Simulation summary

* Sn4Au3AgSb4 [P-43m, cubic]: DFT (LDA) (remark: doubtful: it includes the strain energy of another functional's geometry) alloy formation enthalpy from the F-43m parent compounds AgSnSb and AuSnSb 0.811 meV per atom